Calculated properties

With ωB97M-V//r2SCAN+rVV10, we obtain for the reaction OH* + CF3COOH → O2CCF3* + H2O on amorphous HfO2 with 6.7 OH per nm² (1.19 nm² cell) (remark: not checked against measurements; one patch of a glass that a learned potential made) a reaction energy from the separated reactants to the adsorbed products of -1.62 eV, a reaction energy between isolated reactants and isolated products of -0.93 eV and a byproduct desorption energy, E_des of 0.70 eV.

Calculations on a Ga atom (bonded to 4 O; 3.89 Å from the defect) at interstitial H (charge +1; as a hydroxyl; nearest metals Zn at 2.3 Å, Zn at 2.3 Å, Zn at 2.5 Å, In at 2.6 Å and Ga at 2.9 Å) in amorphous InGaZnO4 with r2SCAN (remark: not checked against measurements; a learned potential made the glass; without the cell's charged background, about 0.2 eV higher per unit of positive charge; with the core hole its sign may differ) yield a Ga 1s binding energy shift without final-state effects, relative to the Ga average in the defect-free film of 0.27 eV and a Ga 1s binding energy shift in the initial-state approximation, relative to the same atom without the defect of 0.13 eV.

With PBEsol, we obtain for anatase TiO2 with 2 Al for Ti and 1 O vacancy in 8 formula units (lowest arrangement found, (001) film at +2% biaxial strain, space group P-1, the ideal anatase cell's axes a ≤ b, single domain at 0 K and fixed strain) (remark: the same calculation in r2SCAN+rVV10 missed its lab check) a smallest principal value of the zero-frequency dielectric tensor of 15.1, a middle eigenvalue of ε_static of 16.3 and a static dielectric constant εs (largest principal component) of 22.0.

With ωB97X-D3(BJ), we obtain for gaseous MoOBr4⁺ (doublet, rearranged, cation of: tetrabromooxomolybdenum) a Mo–O distance of 1.618 Å and a Mo-Br distance (min.) of 2.330 Å.

Calculations on a free pair of neutral calcium and gallium atoms (head-on approach along the lowest potential curve found, at the stated c.m. energy) with scalar-relativistic MP2 (remark: not checked against measurements) yield a closest-approach distance at 1000 eV of 0.521 Å and a closest-approach distance at 3000 eV of 0.3529 Å.

Calculations on a-In₂O₃ with interstitial O (at a site where it rests at charge 0 as a peroxide ion, with O bonded to In at 2.22 Å, In at 2.28 Å, In at 2.34 Å, and O bonded to In at 2.15 Å, In at 2.51 Å, Fermi level at the conduction band minimum, against ½O2) with HSE06 (remark: a learned potential made the glass; not checked against measurements, and a related check on crystals missed; one site in one model) yield a ΔEf (charge 0) of 0.45 eV and a ΔEf (charge -2) of -0.37 eV.

With r2SCAN+rVV10 on rescaled rev-vdW-DF2 geometries, we obtain for Ta in place of one Si atom 2.7 Å below the Si-terminated hexagonal MoSi2(10-11) surface (remark: the same calculation in rev-vdW-DF2 missed its lab check on pure metals) a substitutional energy of Ta at the Si site (μ_Ta and μ_Si from the pure solids) of 1.29 eV and an energy of the impurity at this site relative to the same kind of site 4.5 Å deep (negative means more stable here) of -0.47 eV.

Calculations on the ligand transfer F* + BCl3 → Cl* + BFCl2, which hands Cl to a top Hf atom (originally bonded to 6 F) on non-crystalline HfF₄ (1.39 nm^2 surface supercell) with rev-vdW-DF2//r2SCAN+rVV10 (remark: not checked against measurements; one site of one small amorphous model) yield an adsorption energy of the reactant in the initial state, negative when bound of -0.43 eV, a ΔE (separated reactants → separated products) of -0.34 eV, an energy change from the separated reactants to the products as adsorbed, desorption not included of -0.45 eV and a reaction energy of the product desorption step of 0.11 eV.

Calculations on interstitial O inside the layer in free-standing monolayer BiOCl with rev-vdW-DF2 (remark: the same atoms are lower as another defect; not checked against measurements) yield a binding energy of the free neutral atom to the sheet (positive if bound) of 1.09 eV.

Calculations on an O atom (bonded to 2 In and 1 Zn at 1.92 to 2.07 Å) in amorphous indium zinc oxide with an atomic In:Zn ratio of 2:1 (no defects, quench #1) with HSE06 on r2SCAN geometries (remark: such values missed their lab check; a learned potential made the glass) yield a ¹⁷O C_Q of 5.64 MHz.

Calculations on the gas-phase DEA reaction ZnH(SH) + e⁻ → Zn(SH) + H⁻ with B2GP-PLYP-D3(BJ)//ωB97X-D3(BJ) (remark: not checked against measurements) yield a minimum energy thermochemically required for the reaction at 0 K of 2.72 eV.

With a collision-limit estimate on PBE0-D3(BJ), we obtain for the gas-phase reaction PEt2 → PEt + Et (remark: not checked against measurements) a log10 of the upper limit to the high-pressure-limit rate constant (s⁻¹) at 200 °C of -10.0, a log10 of the upper limit to the high-pressure-limit rate constant (s⁻¹) at 300 °C of -4.8 and a log10 of the upper limit to the high-pressure-limit rate constant (s⁻¹) at 400 °C of -1.1.